hexagonal ordered PdTe0.5Se0.5 [P-6m2]
functional: SevenNet-l3i5 (machine-learned potential)
E_form: -0.14 eV/atom